Calculated properties

CCSD(T)//ωB97X-D3(BJ) run on dissociative (e,2e) reaction of gas-phase AlCl2 leading to neutral AlCl and the Cl⁺ ion (remark: not checked against measurements) finished: thermochemical threshold energy at 0 K = 15.85 eV
ωB97M-V//ωB97X-D3(BJ) run on electron ionization of gaseous Sn(NH2)3 with neutral loss of Sn(NH2)2 to leave NH2⁺ and 2 free electrons (remark: not checked against measurements) finished: thermochemical threshold energy at 0 K = 12.33 eV
PBE0-D3(BJ)//ωB97X-D3(BJ) run on F-atom loss on electron ionization of gaseous CoF(CO)3 (products: Co(CO)3⁺ + F + 2 e⁻) (remark: not checked against measurements; a ground state's spin is unsure) finished: thermochemical threshold energy at 0 K = 11.33 eV
ωB97M-V//ωB97X-D3(BJ) run on gas-phase dissociative electron attachment e⁻ + SnMe2(iPr) → SnMe(iPr)⁻ + CH3 (remark: not checked against measurements) finished: thermochemical threshold energy at 0 K = 0.90 eV
ωB97M-V//ωB97X-D3(BJ) run on gas-phase dissociative ionization e⁻ + MgCp(NCO) → Mg(NCO) + Cp⁺ + 2 e⁻ (remark: not checked against measurements) finished: thermochemical threshold energy at 0 K = 11.97 eV
r2SCAN-D4//ωB97X-D3(BJ) run on dissociative electron attachment to gas-phase TiCl3(OAc) yielding TiCl2(OAc)⁻ + Cl (remark: not checked against measurements) finished: thermochemical threshold energy at 0 K = 2.50 eV
r2SCAN-D4//ωB97X-D3(BJ) run on H-atom loss on electron ionization of gaseous GeH3(NiPr2) (products: GeH2(NiPr2)⁺ + H + 2 e⁻) (remark: not checked against measurements) finished: thermochemical threshold energy at 0 K = 9.42 eV
B2GP-PLYP-D3(BJ)//ωB97X-D3(BJ) run on SiH3⁻ + SnH3 fragmentation channel in DEA to gaseous SnH3(SiH3) (remark: not checked against measurements) finished: thermochemical threshold energy at 0 K = 1.62 eV
ωB97M-V//ωB97X-D3(BJ) run on F-atom loss on electron ionization of gaseous AlFBr2 (products: AlBr2⁺ + F + 2 e⁻) (remark: not checked against measurements) finished: thermochemical threshold energy at 0 K = 14.03 eV
B2GP-PLYP-D3(BJ)//ωB97X-D3(BJ) run on the gas-phase dissociative ionization e⁻ + BH(OH) → BH⁺ + OH + 2 e⁻ (remark: not checked against measurements) finished: thermochemical threshold energy at 0 K = 15.18 eV
B2GP-PLYP-D3(BJ)//ωB97X-D3(BJ) run on the gas-phase dissociative electron attachment e⁻ + SnH2(CF3) → SnH(CF3)⁻ + H (remark: not checked against measurements) finished: thermochemical threshold energy at 0 K = 0.08 eV
ωB97M-V//ωB97X-D3(BJ) run on gas-phase DEA pathway of W(CO)4(OH2) with W(CO)4⁻ as the ionic fragment and H2O as the neutral fragment (remark: not checked against measurements) finished: thermochemical threshold energy at 0 K = -0.70 eV
ωB97M-V//ωB97X-D3(BJ) run on gas-phase dissociative electron attachment e⁻ + BMe2(OSiH3) → BMe(OSiH3) + CH3⁻ (remark: not checked against measurements) finished: thermochemical threshold energy at 0 K = 4.37 eV
r2SCAN-D4//ωB97X-D3(BJ) run on the gas-phase ion-pair formation e⁻ + W(vinyl)Cl5 → W(vinyl)Cl4⁺ + Cl⁻ + e⁻ (remark: not checked against measurements) finished: thermochemical threshold energy at 0 K = 6.50 eV
B2GP-PLYP-D3(BJ)//ωB97X-D3(BJ) run on the gas-phase dissociative electron attachment e⁻ + WO2Me2 → W(O)Me2⁻ + O (remark: not checked against measurements) finished: thermochemical threshold energy at 0 K = 6.78 eV
PBE0-D3(BJ)//ωB97X-D3(BJ) run on gas-phase negative ion formation via e⁻ + MnO(OH) → Mn(OH) + O⁻ (remark: not checked against measurements) finished: thermochemical threshold energy at 0 K = 2.72 eV